First-principles data

compound	space group	case	method	remark	result
CuAlSSe	I212121	under biaxial strain of +1% in the (010) plane	r²SCAN	-	mean atomic volume 20.0 Å^3/atom
Pd5In	Cmmm	-	GGA-PBEsol	-	calculated energy gap 0.00 eV
Rh4CoSi2	R-3m	uud state	r²SCAN	doubtful	ΔE with respect to the parallel-spin start -180.5 meV per Co atom
D023 MnPd3	I4/mmm	-	rMS-RPBEl	-	magnetization M 1.24 Bohr magnetons per atom
K2Ca2SbBi	P4mm	-	HSE	-	bulk modulus B 18 GPa
InSe	-	atomically thin sheet, uniaxial strain of +1.6% parallel to the shortest primitive vector, no Poisson relaxation	PBEsol+D3(BJ)	-	electron band mass 0.17 m_0
C12H16Cl2AuN4O2	P-1	under biaxial strain of -1.6% in the (001) plane	HSE06+D3(BJ)	-	calculated energy gap 0.00 eV
C4H5BrN2O	P-1	under biaxial strain of -1% in the (001) plane	rVV10	-	calculated Eg^dir 3.658 eV
Pb2CdS2Se	C2	-	GGA-PBEsol	-	hole effective mass (harmonic mean over directions) 0.236 m_0; highest zone-center phonon frequency of the computed cell 222.1 1/cm; total-energy difference E − E(ordered Imm2) 1.530 meV/atom
γ′-TaCo3	-	+3% uniaxial strain parallel to [111]	vdW-DF2	-	DOS near EF (about ±0.2 eV) 0.959 states/eV per atom; average Fermi velocity 2.564 10⁵ m/s
SrZn4Ge3	P4/mmm	-	r²SCAN	-	mean atomic volume 19.2 Å^3/atom
Ta4Se3S5	R3m	-	DFT-LDA	doubtful: it includes the strain energy of another functional's geometry	ΔEf -1.05 eV atom⁻¹
Al4PAsBiSb	Pm	-	r²SCANh	-	calculated energy gap 1.14 eV
WMoIr2Co4	Amm2	-	GGA-PBEsol	-	longitudinal wave speed cL in a polycrystal 5.929 km s⁻¹; polycrystalline transverse sound velocity 3.262 km s⁻¹; θD from elastic constants 468.4 K
Mg3CdHf4Ni6	Pm	-	PET-OMat-S (machine-learned potential)	-	ΔEf -0.22 eV atom⁻¹
Ga3Al2P4Sb	Imm2	under biaxial strain of +1.5% in the (001) plane	r²SCAN	-	mean atomic volume 22.3 Å^3/atom